Calculated properties

## Si–O scission (cluster: Si(CH3)2F-OSiH3, model for: low-k SiCOH, etchant: aq. HF with H3O⁺), 1 M pre-complexed etchant, +3 explicit H2O, direct reaction, no adduct formed
PBE0-D3(BJ)/SMD//B3LYP-D4 results
remark: this method missed its lab check; the change with temperature is unreliable; a lower path may exist
lg(k/s⁻¹) per bond from Eyring theory at 80 °C and c(preassociated etchant) = 1 mol/L: -2.4

## wet-etch step in which aqueous OH⁻ breaks the Si-O bond of Si(OH)2-O in a Si(OH)2O(SiH2O)2 ring model of strained SiO2, associative attack at 1 molar etchant, with 3 more water molecules included explicitly
r²SCAN-D4/SMD//B3LYP-D4 results
remark: this method missed its lab check; the change with temperature is unreliable
base-10 logarithm of the per-bond Eyring rate in s⁻¹ at 80 °C and an etchant concentration of 1 mol L⁻¹: 4.5

## the aqueous cleavage of the Si-Ge bond of SiH(GeH3)(OH)-GeH3 (a cluster model of SiGe) by water, 3 further explicit waters, in pure water, direct path with no adduct
r²SCAN-D4/SMD//B3LYP-D4 results
remark: this method missed its lab check; the change with temperature is unreliable; ωB97M-V's barriers for Ge and SiGe are far above those from measured etch rates
log₁₀(k_TST/s⁻¹) per bond (pure H₂O, 80 °C): 0.0
log₁₀(k_TST/s⁻¹) per bond (pure H₂O, 160 °C): 0.8

## Ge wet-etch step modeled by Ge-Ge cleavage of the Ge(GeH3)F2-GeH3 cluster with F⁻(aq), associative attack at 1 molar etchant, with 3 more water molecules included explicitly
ωB97M-V/C-PCM//B3LYP-D4 results
remark: this method missed its lab check; the change with temperature is unreliable; B3LYP-D4 and ωB97M-V disagree, so the saddle may be misplaced; ωB97M-V's barriers for Ge and SiGe are far above those from measured etch rates
base-10 logarithm of the per-bond Eyring rate in s⁻¹ at 80 °C and an etchant concentration of 1 mol L⁻¹: -5.1

## hydrolytic Si–Cl bond cleavage by aqueous acid (H3O⁺) in the SiH(SiH3)2–Cl cluster model of halogen-etched Si, 3 extra explicit H2O, [etchant] = 1 M, direct route, no adduct
PBE0-D3(BJ)/SMD//B3LYP-D4 results
remark: this method missed its lab check; the change with temperature is unreliable; probably too high, as the hydronium must stay beside the bond
base-10 logarithm of the per-bond Eyring rate in s⁻¹ at 80 °C and an etchant concentration of 1 mol L⁻¹: -4.7
base-10 logarithm of the per-bond Eyring rate in s⁻¹ at 160 °C and an etchant concentration of 1 mol L⁻¹: -3.3

## reaction of H3O⁺(aq) with the SiO2 model cluster Si(OSiH3)F2-OSiH3 that hydrolyzes the Si–O bond, associative attack at 1 molar etchant, with 3 more water molecules included explicitly
DLPNO-CCSD(T)/CBS//B3LYP-D4 plus ωB97M-V/SMD solvation results
remark: this method missed its lab check; the change with temperature is unreliable; probably too high, as the hydronium must stay beside the bond
base-10 logarithm of the per-bond Eyring rate in s⁻¹ at 80 °C and an etchant concentration of 1 mol L⁻¹: -2.4
base-10 logarithm of the per-bond Eyring rate in s⁻¹ at 160 °C and an etchant concentration of 1 mol L⁻¹: -1.6

## the aqueous cleavage of the Si-H bond of Si(SiH3)3-H (a cluster model of silicon) by F⁻, 3 further explicit waters, etchant at 1 mol/L, direct path with no adduct
r²SCAN-D4/SMD//B3LYP-D4 results
remark: this method missed its lab check; the change with temperature is unreliable
base-10 logarithm of the per-bond Eyring rate in s⁻¹ at 80 °C and an etchant concentration of 1 mol L⁻¹: -6.6

## the aqueous cleavage of the In-Sb bond of InCl2(H2O)-SbH2 (a cluster model of InSb) by HF, 3 further explicit waters, etchant at 1 mol/L, a path on which the metal first binds the new group
LC-ωPBE-D3(BJ)/SMD//B3LYP-D4 results
remark: this method missed its lab check; the change with temperature is unreliable; the metal has fewer neighbors than in many solids, so may react far more easily than its film; the metal may hold too few waters; ωB97M-V's barriers on metals are below measured ones
base-10 logarithm of the per-bond Eyring rate in s⁻¹ at 80 °C and an etchant concentration of 1 mol L⁻¹: -0.7

## Ge–H oxidation reaction of GeH(GeH3)2-H (a model cluster for germanium) with the HO2⁻ ion in aqueous solution, no further explicit waters, etchant at 1 mol/L, one-step oxidation
ωB97M-V/C-PCM//B3LYP-D4 results
remark: this method missed its lab check; the change with temperature is unreliable; B3LYP-D4 and ωB97M-V disagree, so the saddle may be misplaced; probably too high, as this functional overestimates saddles with a long O-O bond; with so few waters the separated reactants lie too high, so the etchant seems too reactive; ωB97M-V's barriers for Ge and SiGe are far above those from measured etch rates
base-10 logarithm of the per-bond Eyring rate in s⁻¹ at 80 °C and an etchant concentration of 1 mol L⁻¹: -3.6

## Y–O cleavage reaction Y(OH)2(H2O)–OSi(OH)3 + HF + H3O⁺ in water (yttrium silicate cluster model), 3 additional explicit water molecules, 1 M preassociated etchant, incoming ligand binds to the metal first
r²SCAN-D4/SMD//B3LYP-D4 results
remark: this method missed its lab check; the change with temperature is unreliable; the metal has fewer neighbors than in many solids, so may react far more easily than its film; the metal may hold too few waters; ωB97M-V's barriers on metals are below measured ones; forms with a further bridge, which can be much lower, were left out
lg(k/s⁻¹) per bond from Eyring theory at 80 °C and c(preassociated etchant) = 1 mol/L: 5.8

## Si-Si bond hydrolysis (Si cluster model: SiH(SiH3)2-SiH3, assisting base: ethylenediamine, solvent: water), associative attack at 1 molar etchant, with 3 more water molecules included explicitly
PBE0-D3(BJ)/SMD//B3LYP-D4 results
remark: this method missed its lab check; the change with temperature is unreliable
base-10 logarithm of the per-bond Eyring rate in s⁻¹ at 80 °C and an etchant concentration of 1 mol L⁻¹: 0.7

## wet-etch step in which aqueous F⁻ breaks the Zr-N bond of ZrF3-NHZr(OH)3 (a surface cluster model of surface-oxidized zirconium nitride), 3 additional explicit water molecules, 1 M etchant, pathway in which the metal first binds the incoming group
LC-ωPBE-D3(BJ)/SMD//B3LYP-D4 results
remark: this method missed its lab check; the change with temperature is unreliable; the metal has fewer neighbors than in many solids, so may react far more easily than its film; the metal may hold too few waters; ωB97M-V's barriers on metals are below measured ones; forms with a further bridge, which can be much lower, were left out
base-10 logarithm of the per-bond Eyring rate in s⁻¹ at 80 °C and an etchant concentration of 1 mol L⁻¹: -0.5

## oxidation of the Si-Ge bond in the SiGe cluster model Si(GeH3)3-GeH3 by aqueous peracetic acid, etchant conc. 1 M, single-step oxidation, 3 added explicit H₂O
r²SCAN-D4/SMD//B3LYP-D4 results
remark: this method missed its lab check; the change with temperature is unreliable; ωB97M-V's barriers for Ge and SiGe are far above those from measured etch rates
base-10 logarithm of the per-bond Eyring rate in s⁻¹ at 80 °C and an etchant concentration of 1 mol L⁻¹: -1.9

## the aqueous cleavage of the Si-N bond of SiF3-N(SiH3)2 (a cluster model of silicon nitride) by water (helped by H2PO4⁻), 3 further explicit waters, etchant at 1 mol/L, associative path
r²SCAN-D4/SMD//B3LYP-D4 results
remark: this method missed its lab check; the change with temperature is unreliable; another path, with a much lower barrier, may be taken instead; ωB97M-V's Si-N barriers are far below those from measured etch rates
base-10 logarithm of the per-bond Eyring rate in s⁻¹ at 80 °C and an etchant concentration of 1 mol L⁻¹: 6.2
base-10 logarithm of the per-bond Eyring rate in s⁻¹ at 160 °C and an etchant concentration of 1 mol L⁻¹: 5.6

## the aqueous cleavage of the Si-Si bond of SiF3-SiH3 (a cluster model of silicon) by water, 3 further explicit waters, in pure water, associative path
r²SCAN-D4/SMD//B3LYP-D4 results
remark: this method missed its lab check; the change with temperature is unreliable
log₁₀(k_TST/s⁻¹) per bond (pure H₂O, 80 °C): -1.5
log₁₀(k_TST/s⁻¹) per bond (pure H₂O, 160 °C): -0.3

## Ti(OH)3-NHTi(OH)3 + H3O⁺ acid hydrolysis reaction (aq, Ti–N cleavage, cluster model of oxidized Ti nitride surface), hydrolysis reaction, 3 additional explicit waters, etchant concentration 1 mol/L
r²SCAN-D4/SMD//B3LYP-D4 results
remark: this method missed its lab check; the change with temperature is unreliable; the metal has fewer neighbors than in many solids, so may react far more easily than its film; the metal may hold too few waters; ωB97M-V's barriers on metals are below measured ones; forms with a further bridge, which can be much lower, were left out
base-10 logarithm of the per-bond Eyring rate in s⁻¹ at 80 °C and an etchant concentration of 1 mol L⁻¹: 8.7
base-10 logarithm of the per-bond Eyring rate in s⁻¹ at 160 °C and an etchant concentration of 1 mol L⁻¹: 9.9